Computed values

With r²SCAN+rVV10, we obtain for the band of the antisymmetric Si-C stretch of CH3 bonded to Si (mixed with the rock of CH3 bonded to Si; the lower in wavenumber of 2 such; 2 modes per cell) at the reacting site after the step SiMe3Cl → SiMe3* + Cl* on bare TiN(100) (1.2 nm² cell) (remark: such values missed their lab check in r2SCAN+rVV10; the product may have lower forms) a mean harmonic wavenumber weighted by IR intensity of 667 cm-1.

With r²SCAN, we obtain for an interfacial N dangling bond backed by three Ga, with F added, in Si3N4 on the polar faces of GaN (depth 1.0 Å in the GaN, N-polar (000-1) face against Si3N4, interface 2) (remark: one site in one model; the site was built around H, so may be tight; a lower structure may be missing; a nearby site is lower; a lower state of another sort isn't counted; not checked against measurements) a fluorine binding energy (positive when bound, relative to the free atom) for a charge-conserving reaction at q = 0 of 2.79 eV and a binding energy of F in the p-type limit (E_F at the GaN VBM, free-atom reference, positive if bound) of 2.79 eV.

With HSE06, we obtain for an N vacancy with added H near the interface of Si3N4 on Si(001) (0.3 Å into the amorphous Si3N4 from interface 1) (remark: one site in one model; the defect moves or rebonds away from this site; its depth differs with its charge) a net spin magnetic moment in charge state 0 of 0.00 Bohr magnetons, a distance from the H atom to its nearest bonded neighbor, Si, in the 0 charge state of 1.500 Å and an atomic charge of H in the intrinsic atomic orbital basis, charge state 0 of -0.18 e.

Calculations on HBr on GaN(10-10) (F on every top Ga, H on every top N, one each) (non-dissociative adsorption, θ = 1.01 nm⁻²) with HSE06-D3//r²SCAN+rVV10 (remark: not checked against measurements) yield an E_ad (negative values indicate attraction to the surface) of -0.51 eV.

Calculations on Mo(CH2CHCH2)Cp(CO)2 adsorbed on Mo(321) precovered with 1.8 (Cp) per nm² (surface cell area 1.67 nm²) with rev-vdW-DF2 (remark: this method missed its lab check on clean surfaces; an adsorbate's ring lies on the surface, and has nearly left its metal; it may split as it lands) yield an adsorption energy, with more negative values meaning stronger binding of -5.15 eV.

Calculations on the removal of one surface atom as AuO(g) on initially clean Au(111) after adsorption of 6.9 O atoms per nm² (0.87 nm² surface cell) with RPBE//r²SCAN+rVV10 (remark: not checked against measurements; a rebuilt layer, which a real surface needn't reach; an upper bound) yield an energy of removal at the most favourable site found, using surface ligands where any are needed of 2.99 eV.

With r²SCAN+rVV10, we obtain for the reaction B(CH3)3(g) → B(CH3)2* + CH3* (dissociative adsorption) at the two atoms of one dimer (bare Si and bare Si) on otherwise Cl-covered Si(001)-2×1 (2.36 nm² cell) (remark: its k-points omit Γ, so the gap may be too wide) a highest occupied level of the slab relative to the vacuum level before the reaction of -6.06 eV and a lowest unoccupied eigenvalue of the slab prior to the step (E_vac = 0) of -4.90 eV.

With r²SCAN with HSE06 band edges, we obtain for Pd(i) in ferroelectric LiNbO3 (chemical potentials referenced to the elemental phases) (remark: a lower state may be missing; the guest may have taken a host atom's site; not checked against measurements) a formation energy with the Fermi level at midgap of 1.82 eV and a most stable charge state with the Fermi level at midgap of 3 e.

With r²SCAN+rVV10, we obtain for polar orthorhombic (Pca21) Hf0.5Zr0.5O2 with Ca on 6.25% of the cation sites and compensating vacancies on 3.12% of the O sites ((111) film at 0% biaxial strain, one quasi-random Hf15Zr15Ca2O62 cell) a mean polar shift of the anions from ideal fluorite positions of 0.263 Å.

With RPBE on rescaled r²SCAN geometries, we obtain for a free-standing 1.13 nm thick (112) film of NbAs (I41md) (10 atomic layers, unlike faces with the top one Nb-terminated, with 3.2 O atoms/nm² adsorbed in an ordered layer on the top face) (remark: functionals differ widely on its moments) a DOS at E_F per conductor atom of 0.526 states/(eV atom).

Calculations on the etch step (*Ge)(*GeH)2GeH + NH3(g) → (*GeH)2GeH(NH2) + *GeH (NH3 breaking the Ge-Ge back bond) on Ge(110), with one H on each top Ge atom (1.36 nm² cell) with HSE06-D3(BJ)//r²SCAN+rVV10 with a ωB97M-V cluster correction (remark: r2SCAN+rVV10 missed its lab check on barriers) yield an activation barrier relative to the adsorbed reactants of 1.56 eV, a transition state energy E_TS referenced to the free reactants of 1.41 eV, a back-reaction barrier of 0.56 eV and a largest energy rise from any state to a later one on the reaction profile (overall barrier) of 1.56 eV.

Calculations on the reaction Zn-O + HF → Zn-F + H-O of one molecule with one Zn-O bond in Zn2SiO4 in the amorphous state (for one 2.01 Å bond chosen for a low-energy transition state, attacked Zn bonded to 4 O, leaving O bonded to 1 Si and 3 Zn at 106°, 112° and 113° to that bond) with rev-vdW-DF2 on r²SCAN+rVV10 geometries (remark: the same calculation in r2SCAN+rVV10 missed its lab check on reaction energies; a learned potential made the glass; other bonds change too; the search is unsure in glasses with a metal; the molecule falls apart with no barrier; includes a lasting rearrangement of the glass) yield a ΔE_rxn (vs. free molecule + empty glass, negative = favourable) of -0.67 eV.

Calculations on ZB Al0.75Sc0.25N containing 4.17% magnesium and 4.17% zirconium (cation basis) (zero stress, one Al32Sc12Zr2Mg2N48 special quasirandom structure (SQS)) with HSE06 on r²SCAN+rVV10 geometries (remark: not checked against measurements) yield an energy above the wurtzite phase of 120.3 meV per formula unit.

Calculations on a surface Rh atom (bonded to 9 Rh, and to C and Al of the adsorbate; 0.2 Å above the adsorbate-free surface's top heavy atom; one of 2 alike) beside the adsorbed product of the step AlMe3 → AlMe2* + Me* on clean (111) surface of rhodium (surface coverage 1.01 nm⁻²) with PBEsol ΔSCF on r²SCAN+rVV10 geometries (remark: its lab check passed, but had no case like this; the product may have lower forms) yield a Rh 3d5/2 core-level binding energy (CLBE, Fermi-level reference, aligned to one measured peak) of 307.10 eV and a binding energy offset of the rhodium 3d5/2 photoemission peak from the substrate's own peak of -0.12 eV.

With r²SCAN, we obtain for Mo(Ti) in rutile TiO2 (total magnetization (μB): 2 for q = 0, 3 for q = -1, metastable minimum for q = 0) (remark: depends on the cell's size) a configuration coordinate displacement ΔQ for the 0/-1 transition of 1.44 amu^½ Å and a peak atomic displacement for the 0/-1 charge-state pair of 0.06 Å.

With r²SCAN+rVV10//rev-vdW-DF2, we obtain for the reaction Co(acac)2(g) + 5 SiH2Cl2(g) → CoSi2(s) + 3 SiCl2(g) + 3 C2H2(g) + 4 CO(g) + 7 H2(g) + 4 HCl(g) (acac: acetylacetonate) (remark: this method missed its lab check, putting depositions too far uphill) a reaction energy from total electronic energies of 21.59 eV, a ΔG at 200 °C with each gas at 1 bar of 9.77 eV, a ΔG at 300 °C with each gas at 1 bar of 7.66 eV and a ΔG at 400 °C with each gas at 1 bar of 5.55 eV.

Calculations on Sb-doped In2O3 (Ia-3, 4.8×10²⁰ cm⁻³, 1.56% of In sites substituted) (ordered array of neutral impurities, 6 nearest-neighbor O, pure host's r2SCAN lattice, spin-orbit coupling neglected) with LAK on r²SCAN geometries (remark: the same calculation in HSE06 missed its lab check; the Fermi level is uncertain) yield a Fermi level relative to the valence band maximum of 2.976 eV and a blue shift of the absorption edge of 1.071 eV.

With HSE06, we obtain for interstitial H near the interface of SiO2 on Si(111) (2.0 Å into the amorphous SiO2 from interface 1, bonded to 1 O at charge +1, bonded to 1 Si at charge -1) (remark: one site in one model; its rebonding leaves an atom further out short of a bond; the defect moves or rebonds away from this site; this method missed its lab check; includes rebonding) a vertical charge transition level above the Si VBM (charge 0 → +1) of -0.08 eV, a lattice relaxation energy following the vertical 0 → +1 transition of 0.66 eV and a configuration coordinate displacement ΔQ for the +1/0 transition of 4.0 amu^½ Å.

Calculations on the protolytic elimination of HBr from BBr2I + HI to form BBrI2 in the gas phase with PBE0-D3(BJ)//ωB97X-D3(BJ) yield an enthalpy of reaction at 298 K of 13.4 kJ/mol.

Calculations on near-interface Si dangling bond (back bonds: 2 Si, 1 O) in HfO2 on Si(001) (0.4 Å into the Si from interface 1, the upper (001) face of Si against HfO2, total charge 0, reaction: Si-H + HF → Si-F + H2) with HISS + transition-state theory with a kT/h prefactor (remark: one path at one site in one model; not checked against measurements) yield a log10(k_forward [s⁻¹]), ZPE included, at 125 °C of 4.3, a log10(k_forward [s⁻¹]), ZPE included, at 400 °C of 8.0, a log10(k_rev/s⁻¹) with zero-point energy correction at 125 °C of -10.8 and a log10(k_rev/s⁻¹) with zero-point energy correction at 400 °C of -0.9.

Calculations on Li-Hf co-doped wurtzite AlN with 2.08% Li and 4.17% Hf on the cation sites (unstressed, one Al45Hf2LiN48 SQS, uniform polarity inversion across the flat-layer hexagonal state) with r²SCAN (remark: the same calculation in r2SCAN+rVV10 missed its lab check; real films switch at far lower fields) yield an E_c (intrinsic, max. path slope, forward) of 26.4 MV/cm and an intrinsic coercive field from max. dE/dP along the path, backward switching of 26.3 MV/cm.

Calculations on the reaction Ru(Me-amd)2* + H* → Ru(Me-amd)* + HMe-amd* on Al/Ru-terminated RuAl(110) (HMe-amd: N,N'-dimethylacetamidine, Me-amd: N,N'-dimethylacetamidinate) with harmonic transition-state theory on optB88-vdW//rev-vdW-DF2 (remark: the same calculation in rev-vdW-DF2 missed its lab check on barriers; the saddle is only one stage's, and another may be higher; the barrier may be far too high, as the path may not begin at the reactant's lowest pose; DFT didn't follow the whole path) yield a log10 of the site-normalized forward rate constant in s⁻¹ at unit coverages, 200 °C of -10.7, a log10 of the site-normalized forward rate constant in s⁻¹ at unit coverages, 300 °C of -6.4, a log10 of the site-normalized forward rate constant in s⁻¹ at unit coverages, 400 °C of -3.4 and a log10 of the reverse rate constant in s⁻¹ at 300 °C, per site at unit coverages of -0.9.

Calculations on the gas-phase dissociative ionization e⁻ + YCl2(OSiMe3) → YCl2⁺ + OSiMe3 + 2 e⁻ with r²SCAN-D4//ωB97X-D3(BJ) (remark: not checked against measurements) yield a 0 K thermochemical limit for the reaction of 12.16 eV.

Calculations on the reaction Al(N(CH3)2)(MeCp)* → Al(N(CH3)2)* + (MeCp)* on Al-terminated D023-ZrAl3(110) with RPBE//rev-vdW-DF2 yield an activation barrier relative to the adsorbed reactant of 0.57 eV.

Calculations on Mn on In's site in InAlP2 (P-4m2) with HSE06 (remark: less sure for a partly filled d or f shell; this method missed its lab check) yield a (0/-) CTL above the VBM of 0.43 eV and a (0/-) CTL below the CBM of 1.83 eV.

With G0W0@ωB97X-D3(BJ)//ωB97X-D3(BJ), we obtain for gaseous MgCp2(NH3) (name: amminebis(cyclopentadienyl)magnesium) (remark: not checked against measurements) a vertical ionization energy from occupied level 8 (counted from the HOMO, degenerate levels as one) of 12.9 eV, a vertical ionization energy from occupied level 9 (counted from the HOMO, degenerate levels as one) of 13.1 eV, a vertical ionization energy from occupied level 10 (counted from the HOMO, degenerate levels as one) of 13.8 eV, a vertical ionization energy from occupied level 11 (counted from the HOMO, degenerate levels as one) of 16.9 eV, a vertical ionization energy from occupied level 12 (counted from the HOMO, degenerate levels as one) of 17.3 eV and a vertical ionization energy from occupied level 13 (counted from the HOMO, degenerate levels as one) of 17.6 eV.

With r²SCAN+rVV10, we obtain for a short-circuited W(110)/Hf0.5Zr0.5O2(001)/W(110) capacitor with a polar Pca2_1 film (8 cation planes thick, ordered alloy, bcc W strained to the oxide's in-plane lattice, abrupt single-domain model, P relative to fluorite (cubic), polarization up, one extra O atom between cation planes 2 and 3 from the bottom, 79 Å² per O, neutral, plane index counted from the interface the polarization points away from) (remark: not checked against measurements; the added atom left the layer that it was put in) a ΔE_band relative to E_F at cation plane no. 7 (defective − defect-free) of 0.18 eV and a ΔE_band relative to E_F at cation plane no. 8 (defective − defect-free) of -0.01 eV.

Calculations on the As_Si–N_Ni pair with N off-center in NiSi (Pnma, #62) (MnP-type structure, 96-site supercell, pair separation 3.14 Å, lattice-site separation 2.39 Å, no shared host neighbors, N coordinated by 3 Si and 1 Ni) with r²SCAN yield a minimum N-Si distance of 1.80 Å and a displacement of N from the ideal lattice site of 1.02 Å.

With r²SCAN, we obtain for planar-constrained hexagonal h-GaN with 16.7% of the cations replaced by In (on a wurtzite-phase (0001) template at -2% epitaxial strain, single quasirandom Ga40In8N48 supercell) (remark: not checked against measurements) an a-axis lattice constant of 3.179 Å and a c-axis lattice constant of 5.792 Å.

Calculations on a wurtzite-type Al0.67Sc0.33N(0001) capacitor with Ti-terminated TiN(111) electrodes at zero bias (8 cation planes thick, ordered alloy with zigzag chains of the rarer cation, rock-salt TiN strained to fit the film, abrupt single-domain model, polarized from bottom to top, with one added N atom in the bottom electrode, one per 55 Å², neutral cell) with RPBE on r²SCAN+rVV10 geometries (remark: not checked against measurements; the electrode is strained by up to 5.6%; an electrode reconstructed; the added atom left the layer that it was put in) yield an uncorrected formation energy of the extra N referenced to N2 at 0 K of 5.35 eV.

Calculations on Ti(i) in luzonite Ga0.75Al0.25As (P-43m, #215) (chemically ordered alloy) with HSE06 (remark: a lower state may be missing; a further charge may be stable; this method missed its lab check) yield a highest stable defect charge state of 2 e and a minimum stable charge q_min of 0.00 e.

Calculations on rupture of the Si-O bond between SiF3 and OAl(OH)3 in the monoanionic Al silicate cluster by the OH⁻ anion in water (3 additional explicit H₂O, etchant at 1 mol L⁻¹, associative reaction path) with PBE0-D3(BJ)/SMD//B3LYP-D4 (remark: this method missed its lab check; continuum solvation is poor at so high a charge; includes the metal's uptake of water; the metal may hold too few waters; forms with a further bridge, which can be much lower, were left out) yield a ΔG_RC relative to isolated reactants (T = 25 °C) of 24.2 kJ/mol, a relative Gibbs energy of intermediate 1 (adduct, 25 °C, separated reactants = 0) of 37.7 kJ/mol, a second-intermediate free energy referenced to the free reactants (adduct, 25 °C) of -34.1 kJ/mol, a G_rel of the 3rd TS (2 H transfers, T = 25 °C, separated reactants as reference) of 22.2 kJ/mol, a Gibbs free energy change for forming the third intermediate (adduct) from the isolated reactants at 25 °C of 13.7 kJ/mol and a G(TS4) − G(separated reactants) for Si–O bond formation at 25 °C of 40.7 kJ/mol.